Interstitial N in HfZrO4 (space group Pc) (net spin 1 μB at charge -2 and 0 μB at charge -3) was studied in HSE06 hybrid DFT (remark: one charge is never the lowest (negative U); the same atoms are lower as another defect), where its mass-weighted lattice relaxation ΔQ between the -2 and -3 charge states equals 3.51 amu^½ Å and its largest atomic displacement between the -2 and -3 charge states equals 0.17 angstrom.

The reaction O-GaMe2* + glycol → O-GaMe(OCH2CH2OH)* + CH4 (co-reactant's ligand exchange; following O-H* + GaMe3 → O-GaMe2* + CH4; the grafted Ga is bonded to one O and one OH of the surface) on hydroxylated α-cristobalite SiO₂(101) (single silanols, 4.9 OH/nm²) (1.63 nm² supercell) was studied in r2SCAN+rVV10 (remark: not checked against measurements; includes a rearrangement of the surface), where its adsorption energy prior to reaction (negative values indicate binding) equals -1.28 eV.

the reaction CCCHO* + O* → CCCO* + OH* on Rh(100) was studied in optB88-vdW//rev-vdW-DF2 (remark: the same calculation in rev-vdW-DF2 missed its lab check), where its E_act vs. separately adsorbed reactants equals 1.36 eV.

Ru incorporated on the Ti sublattice (Ru_Ti) in rutile (TiO₂) (total magnetic moment 1 μB for q = +3 and 2 μB for q = +2) was studied in HSE06 hybrid DFT (remark: depends on the cell's size; from an extrapolated curve; such values missed their lab check), where its Franck–Condon energy EFC in final charge state +3, from the ground-state geometry of initial charge state +2 equals 0.74 eV and its dimensionless Huang–Rhys coupling constant S for the defect relaxing in charge state +3 from its charge +2 geometry equals 17.